{"compound": "bond-breaking step Si(CH3)(CHCH2)* → SiCHCH2* + CH3* on the Al/Cu-terminated (101) slab of θ-CuAl2", "method": "rev-vdW-DF2", "remark": "this method missed its lab check; the surface itself rearranges", "activation barrier from the adsorbed reactant [eV]": 1.16}
{"compound": "reaction Ir(hfac)(CO)2* → Ir(CO)2* + hfac* on Ir(211) precovered with 7.7 NH per nm²", "system": "1.82 nm² cell, hfac: hexafluoroacetylacetonate", "method": "optB88-vdW//rev-vdW-DF2", "remark": "the same calculation in rev-vdW-DF2 missed its lab check on clean surfaces' barriers; an adsorbed state may be short-lived; it may split as it lands; the barrier may be far too high, as the path may not begin at the reactant's lowest pose; DFT didn't follow the whole path", "activation barrier from the adsorbed reactant [eV]": 0.58}
{"compound": "reaction Ni(EtCp)2* → Ni(EtCp)* + (EtCp)* on Al/Ni-terminated NiAl(110) precovered with 7.3 CH3 per nm²", "system": "in-plane cell area 1.64 nm²", "method": "r²SCAN+rVV10//rev-vdW-DF2", "remark": "the same calculation in rev-vdW-DF2 missed its lab check on clean surfaces' barriers; the barrier may be too high, as the path starts above the reactants' lowest state; a lower path, on which other bonds change too, may exist", "activation barrier from the adsorbed reactant [eV]": 2.67, "energy of the transition state relative to the gas-phase reactant [eV]": 1.82}
{"compound": "TiSi2(111) surface reaction SiHCl3* → SiCl3* + H* (C54 structure, Si-terminated slab, 13.2 at./nm² of preadsorbed F)", "system": "in-plane cell area 1.36 nm²", "method": "rev-vdW-DF2", "remark": "this method missed its lab check on clean surfaces' barriers; the surface itself rearranges; the layer rearranges into a lower form than its reference; the barrier may be too high, as the path starts above the reactants' lowest state; counts from the reactant's rearranged layer; the top may be too high, as its layer is in a higher form than the reactant's; the search may have missed a lower arrangement of the layer; may include a further rebuilding of the surface; the layer is metastable", "activation barrier from the adsorbed reactant [eV]": 2.20}
{"compound": "C2H5* → CH3* + CH2* on Al/Ru-terminated RuAl(110)", "method": "rev-vdW-DF2", "remark": "this method missed its lab check", "activation barrier from the adsorbed reactant [eV]": 1.11}
{"compound": "bond scission in CH2OH* to give CH2* and OH* on ZrSi2(021) with Si termination (axis convention c < a < b)", "method": "rev-vdW-DF2", "remark": "this method missed its lab check", "activation barrier from the adsorbed reactant [eV]": 1.04}
{"compound": "dissociation of adsorbed O2 into 2 O adatoms on Ru(0001) with CO preadsorbed at 9.8 nm⁻²", "system": "in-plane cell area 1.02 nm²", "method": "optB88-vdW//rev-vdW-DF2", "remark": "the same calculation in rev-vdW-DF2 missed its lab check on clean surfaces' barriers", "activation barrier from the adsorbed reactant [eV]": 0.06, "reverse activation barrier from the separately adsorbed products [eV]": 3.38}
{"compound": "the reaction SiH2Cl2* → SiHCl2* + H* on Si-terminated NiSi2(111) precovered with 8.7 Cl per nm²", "system": "1.15 nm² cell", "method": "RPBE//rev-vdW-DF2", "remark": "the surface itself rearranges; the reactant is unbound in this method, so this means little", "activation barrier from the adsorbed reactant [eV]": 2.85}
{"compound": "the reaction Si2H6* → 2 SiH3* on Si-terminated tetragonal MoSi2(112) precovered with 6.5 Br per nm²", "system": "1.24 nm² cell", "method": "r²SCAN+rVV10//rev-vdW-DF2", "remark": "the same calculation in rev-vdW-DF2 missed its lab check on clean surfaces' barriers; the surface itself rearranges; the layer has a lower arrangement that the search missed; DFT didn't follow the whole path", "activation barrier from the adsorbed reactant [eV]": 1.73}
{"compound": "the reaction MoO2(acac)2* → MoO2(acac)* + acac* on Mo(110) precovered with 1.1 acac per nm²", "system": "1.75 nm² cell, acac: acetylacetonate", "method": "optB88-vdW//rev-vdW-DF2", "remark": "the same calculation in rev-vdW-DF2 missed its lab check on clean surfaces' barriers; the program warned about an electronic state; the barrier may be far too high, as the path may not begin at the reactant's lowest pose; the search may have missed a lower arrangement of the layer", "activation barrier from the adsorbed reactant [eV]": 0.52}
{"compound": "the reaction TiCl4* → TiCl3* + Cl* on Si/Ti-terminated Ti5Si3(0001)", "method": "r²SCAN+rVV10//rev-vdW-DF2", "remark": "the same calculation in rev-vdW-DF2 missed its lab check; run without spin, with rev-vdW-DF2's change with spin added; the program warned about an electronic state; it probably has a faster way to split", "activation barrier from the adsorbed reactant [eV]": 0.09, "energy of the transition state relative to the gas-phase reactant [eV]": -2.83}
{"compound": "reaction AlH(N(CH3)2)* → AlH* + N(CH3)2* on Al/Cu-terminated η2-CuAl(001) (axes b < c < a)", "method": "r²SCAN+rVV10//rev-vdW-DF2", "remark": "the same calculation in rev-vdW-DF2 missed its lab check", "activation barrier from the adsorbed reactant [eV]": 1.14}